Computed values

| compound | space group | system | theory | remark | result |
|---|---|---|---|---|---|
| Na2SeO4 | Cmcm | +0.75% uniaxial strain along [010] | r²SCAN | - | harmonic mean of the directional hole effective masses 3.230 m_0; E_strain 0.433 meV/atom; uniaxial stress (+ tensile, − compressive) 0.604 GPa |
| HfReSe3Te | P3m1 | - | vdW-DF | - | computed electronic band gap 0.0 eV |
| monoclinic ordered Zn₀.₄Cd₀.₆Se₀.₂Te₀.₈ | Cm, #8 | - | HSE06 | - | computed electronic band gap 1.6 eV |
| trigonal Ge₃SSe₃Te₂ | P3m1, #156 | - | rev-vdW-DF2 | - | formation energy per atom -0.1 eV atom⁻¹ |
| tetragonal As₂Cd₆Sr | P4/mmm, #123 | at 3 GPa | PBEsol | - | volume per atom 21 A^3/atom |
| orthorhombic Ge₈V₃W | Immm, #71 | - | SOGGA11 | - | computed electronic band gap 0.0 eV |
| tetragonal Fe₆Ir₂PdPt | P4mm, #99 | - | MACE-MPA-0 (machine-learned potential) | not the ground state | formation energy per atom 0.0 eV atom⁻¹ |
| orthorhombic ordered Sn₀.₂₅Si₀.₂₅Ge₀.₅ | Amm2, #38 | - | MS1 | - | volume per atom 25 A^3/atom |
| VPO5 | P42/mbc | +2% uniaxial strain along [001], other dimensions held | HSE06 | - | CBM effective mass 2.80 m_0 |
| NiCo2HfO6 | R3 | +1.6% biaxial strain in the (0001) plane | HISS | - | net magnetic moment μ 0.2 μB/atom |
| monoclinic Cd₆S₂Se₃Te | Pm, #6 | ε_[001] = +1.6%, uniaxial | r²SCAN | - | computed electronic band gap 0.7 eV |
| hexagonal In₂Lu₆Pd | P6̄2m, #189 | - | HSE06 | doubtful: it includes the strain energy of another functional's geometry | formation energy per atom -0.5 eV atom⁻¹ |
| monoclinic GeSc₂Se₄ | C2/m, #12 | - | r²SCAN | - | harmonic mean of the directional hole effective masses 0.752 m_0 |
| Nb4WCr3N4 | Amm2 | -0.5% uniaxial strain along [100] | PBEsol+DMFT | - | largest screened d-shell local moment in the paramagnetic phase 0.098 Bohr magnetons; largest unscreened (instantaneous) d-shell local moment 1.941 Bohr magnetons; ratio of the quasiparticle effective mass to the band mass 1.176 |
| trigonal Cl₆Mg₂Pb | P3̄1m, #162 | - | PET-MAD-S 1.6 (machine-learned potential) | - | volume per atom 25 A^3/atom |
| tetragonal ordered Ba₀.₅Sr₀.₅TiO₃ | P4mm, #99 | - | MS2 | - | CBM effective mass 0.61 m_0 |